First-principles data

[HSE06] C on O's site with added H near the interface of amorphous SiO2 on amorphous InGaZnO4, 4.0 Å into the amorphous InGaZnO4 from interface 1 (remark: one site in one model; a metastable level; the glass itself may hold the carrier; the passivant doesn't stay bonded at the defect; includes a wider rearrangement of the stack; an unsure charge correction; its depth differs with its charge; this method missed its lab check): transition level above valence band of amorphous InGaZnO4 (+6/+5) = 0.80 eV